First-principles data

DFT (LDA) run on CSi3 (Pm) finished: density of states N(E) averaged over approximately EF ± 0.4 eV = 0.179 states/eV per atom
SCAN run on W6Mo (P-1) finished: density of states N(E) averaged over approximately EF ± 0.4 eV = 0.468 states/eV per atom
DFT (r2SCAN) run on TiW2TaSi4 (Pmm2) finished: density of states N(E) averaged over approximately EF ± 0.4 eV = 0.439 states/eV per atom
DFT (LDA) run on TaWS4 (P-3m1) finished: density of states N(E) averaged over approximately EF ± 0.4 eV = 0.322 states/eV per atom
PBE+D3 run on In4Ga4SbAs3Bi4 (R3m) finished: density of states N(E) averaged over approximately EF ± 0.4 eV = 0.144 states/eV per atom
r²SCAN+D3(BJ) run on HfTaSe4 (P-3m1) finished: density of states N(E) averaged over approximately EF ± 0.4 eV = 0.327 states/eV per atom
DFT (LDA) run on FeWCoNi (Cmme) finished: density of states N(E) averaged over approximately EF ± 0.4 eV = 1.001 states/eV per atom, DOS spin polarization near EF = -15.06 %, largest local magnetic moment (spin contribution) = 1.303 Bohr magnetons
DFT-PBEsol run on YB6 (yttrium hexaboride) (Pm-3m), carbon-for-boron substitution, 8.33% C finished: density of states N(E) averaged over approximately EF ± 0.4 eV = 0.168 states/eV per atom
r²SCAN+rVV10 run on Ti3Pb (P63/mmc), magnesium-for-lead substitution, under +1.2% of biaxial strain in the (0001) plane, 25% Mg finished: density of states N(E) averaged over approximately EF ± 0.4 eV = 1.091 states/eV per atom
DFT-PBEsol run on ZrTiSi2Ge2 (P2), hafnium-for-zirconium substitution (next to 6 Ge and 4 Si), 1 in 4 finished: density of states N(E) averaged over approximately EF ± 0.4 eV = 0.347 states/eV per atom
RPBE run on rock-salt HfN (Fm-3m), S substituting for N, 1 in 16 finished: density of states N(E) averaged over approximately EF ± 0.4 eV = 0.298 states/eV per atom
DFT (LDA) run on Ti4CSe (F222) finished: density of states N(E) averaged over approximately EF ± 0.4 eV = 0.834 states/eV per atom
DFT (LDA) run on WTiS2Te2 (P-6m2), chlorine-for-tellurium substitution, 12.5% Cl finished: density of states N(E) averaged over approximately EF ± 0.4 eV = 0.481 states/eV per atom, total spin magnetic moment of the cell = 0.000 Bohr magnetons, largest local magnetic moment (spin contribution) = 0.001 Bohr magnetons
DFT (LDA) run on MnFe2Pd2Ni7 (Pm) finished: density of states N(E) averaged over approximately EF ± 0.4 eV = 0.873 states/eV per atom, DOS spin polarization near EF = -40.65 %, largest local magnetic moment (spin contribution) = 3.300 Bohr magnetons
r²SCAN+SOC run on TiPt3Si4 (Pm) finished: density of states N(E) averaged over approximately EF ± 0.4 eV = 0.444 states/eV per atom
DFT-PBEsol run on La5Pb3 (P63/mcm), strontium-for-lanthanum substitution (8-fold site), 1 in 20 finished: density of states N(E) averaged over approximately EF ± 0.4 eV = 1.012 states/eV per atom